Q: What does DFT (PBEsol) give for Pb8Se5STe2 [F222] (remark: doubtful: the cell's symmetry or starting geometry may have kept it from a lower structure)?
A: The energy of mixing from Pb4Se3Te and Pb4S3Te in the Fmmm structure is 3.455 meV/atom.

Q: What does r2SCAN+rVV10 give for the neutral Xe interstitial in HfSnTe4 [#36] (36-atom cell, from the pure elements) (remark: doubtful: it includes the strain energy of another functional's geometry)?
A: The formation energy is 3.09 eV.

Q: What does HSE06 hybrid DFT give for SrAs [#71]?
A: The calculated band gap is 0.41 eV.

Task: estimate the HSE06 hybrid DFT result for a slab cut parallel to the (10-10) plane of Hf2Mn3Fe (about 12 Å thick (on the ordered crystal's own axes)).
Answer: magnetic moment 1.72 μB per atom

Task: estimate the SOGGA result for a (111) slab of Sc6Ga2N [#225] (20.1 Å film).
Answer: density of states within about 0.2 eV of the Fermi level 0.971 states/eV per atom

Q: What does HSE12s give for a (110) slab of HfZr3VN5 [#107] (4.5 Å film) (remark: not the ground state)?
A: The calculated band gap is 0.00 eV.

Q: What does DFT-LDA give for a (101) slab of Y4ScCu5 [#123] (13.3 Å film)?
A: The work function is 3.68 eV.

Task: estimate the r2SCAN+D3(BJ) result for Y4Ga2O [#139].
Answer: formation energy -1.36 eV per atom

Task: estimate the r2SCAN meta-GGA result for the neutral Au self-interstitial in Y2Pt3AuAl4 [#115] (30-atom cell).
Answer: density of states within about 0.4 eV of the Fermi level 0.468 states/eV per atom

Task: estimate the DFT (PBEsol) result for BeCd3S2Te2 [#160] (remark: without LO-TO splitting).
Answer: highest zone-center phonon 574 cm⁻¹

Q: What does r2SCAN meta-GGA give for a (10-11) slab of TiAg2 [#191] (8.9 Å film)?
A: The mean distance to the nearest neighbour is 2.654 Å, the distance between the film's outermost nuclei is 7.356 Å and the shortest distance between two atoms is 2.525 Å.

Task: estimate the vdW-DF3-opt2 result for Ag-site Na in Ti2Ag [#139] (1 in 9).
Answer: density of states within about 0.4 eV of the Fermi level 0.887 states/eV per atom

Task: estimate the r2SCAN meta-GGA result for Ni-site Ga in a sheet of Sn2NiF6 (1 in 4).
Answer: net spin moment of the cell 5 μB and largest spin moment on one atom 1.510 μB

Q: What does vdW-DF3-opt1 give for As-site Te (site 2 of 6) in In6GaAs6Sb [#8] (1 in 18) (remark: doubtful)?
A: The substitution energy is 0.03 eV.

Task: estimate the HSE06 hybrid DFT result for a neutral Sc vacancy in Sc4Ru3Co [I4/mmm] (32-atom cell).
Answer: density of states within about 0.4 eV of the Fermi level 0.515 states/eV per atom

Task: estimate the DFT-LDA result for Ir-site Pt in MoIrO6 [#128] (1 in 4).
Answer: density of states within about 0.4 eV of the Fermi level 0.410 states/eV per atom